Within HSE06, the Ga vacancy (V_Ga) in monoclinic gallium oxide (charge state -1, total spin 1, Ga site coordinated by 4 O at a mean distance of 1.84 Å, point group approx. C2h) is found to have a summed spin population Σρ(Ga) of -0.03 electrons and a summed spin population Σρ(O) of 2.03 electrons.

Within r2SCAN with HSE06 band edges, a Ti interstitial (Ti_i) in YAG garnet (remark: a lower state may be missing; a further charge may be stable) is found to have a max. stable charge state q of 4 e and a lowest stable charge state of 0.00 e.

an O dangling bond (backed by three Hf) near the interface of amorphous HfO2 on monolayer MoS2 (2.0 Å into the amorphous HfO2 from interface 1) was studied in HSE06+D3(BJ) (remark: one site in one model; shallow levels aren't counted; the carrier is trapped on other atoms nearby), where its lowest-energy charge state when the Fermi level lies at the monolayer MoS2 valence-band edge equals 0.00 e and its lowest-energy charge state when the Fermi level is at the conduction band edge of the MoS2 monolayer equals -1 e.

Within r2SCAN+rVV10, GaN(0001) with a mixed termination of 75% Ga–NH2 and 25% Ga–NH3, after F replaces 5.7 × 10¹⁴ NH2 per cm² (surface area of 1.05 nm² per cell) (remark: the polar slab has an unscreened field) is found to have a valence-band maximum (VBM) of the upper half-slab on the absolute vacuum scale of -6.16 eV and a local LUMO energy in the slab's upper half (vacuum level as zero) of -2.78 eV.

the gas-phase dissociative attachment of an electron to Ga(OAc)3 (ionic fragment: rearranged Ga(OAc)2⁻, neutral fragment: OAc) was studied in r2SCAN-D4//ωB97X-D3(BJ) (remark: not checked against measurements), where its thermochemical threshold at 0 K equals 2.09 eV.

an isolated pair of neutral Ne and Al atoms (lowest electronic state found, head-on collision, by centre-of-mass energy) was studied in scalar-relativistic PBE0 (remark: not checked against measurements), where its distance of closest approach r0 at E = 1000 eV equals 0.3342 Å and its distance of closest approach r0 at E = 3000 eV equals 0.2021 Å.

A freestanding 2.99-nm-thick (110)-oriented thin film of titanium nitride (TiN) (Fm-3m, cubic) (20 ML, T = 300 K, I ∥ [1-10]) was studied in RPBE on rescaled r2SCAN geometries (remark: not checked against measurements), where its width-normalized ballistic conductance equals 31.3 G₀/nm, its ballistic conductance per unit cross-sectional area equals 0.802 ×10¹⁵ S/m², its ballistic G/A as a fraction of the bulk value equals 0.652 and its electrical conductivity normalized to the bulk value for the same constant relaxation time equals 0.461.

the gas-phase EI fragmentation pathway SiCl(NH2)3 + e⁻ → [SiCl(NH2)2]⁺ + NH2 + 2e⁻ was studied in CCSD(T)//ωB97X-D3(BJ) (remark: not checked against measurements), where its thermochemical threshold at 0 K equals 10.96 eV.

Within r2SCAN+rVV10 on rescaled rev-vdW-DF2 geometries, one tin atom incorporated on the platinum sublattice of PtSi at 1.0 Å below the silicon-terminated (011) face (b < a < c setting, Sn relaxes off-site) (remark: the same calculation in rev-vdW-DF2 missed its lab check on pure metals) is found to have a substitution energy referenced to solid α-Sn and solid Pt of 1.29 eV.

Within HSE06 on r2SCAN geometries, an In atom (bonded to 5 O; 3.46 Å from the defect) at an O vacancy holding one H (charge +1; as H on metal; the missing O was bonded to 3 In and 1 Zn; nearest metals Zn at 2.0 Å, In at 2.2 Å, In at 2.2 Å, In at 2.7 Å and Zn at 3.3 Å) in In-Zn-O in the amorphous phase (In:Zn at. ratio 1:1) (remark: such values missed their lab check, which had only other elements; a learned potential made the glass) is found to have an indium-115 quadrupolar coupling C_Q of 242 MHz.

Pca2₁ HfO2 with 6.25% Ni on cation sites, compensated by vacancies on 3.12% of O sites (σ = 0, single SQS configuration, Hf30Ni2O62) was studied in LDA (remark: the gap is narrow, which makes responses unsure), where its εr^S (static, mean) equals 20.8, its ε11^S (static, a = long axis) equals 18.7, its low-frequency dielectric constant along [010], clamped cell equals 22.0 and its static dielectric constant along the polar c axis at fixed strain equals 21.8.

The band of the O-H stretch of OH bonded to Si (2 modes per cell) at the reacting site before the step O-H* + SiMe3Cl → O-SiMe2Cl* + CH4 on amorphous SiO2 with 4.1 OH per nm² (1.5 nm² cell) was studied in PBEsol (remark: not checked against measurements; one small patch, and a learned potential made the glass), where its IR intensity per cell with the field normal to the surface equals 67 km/mol.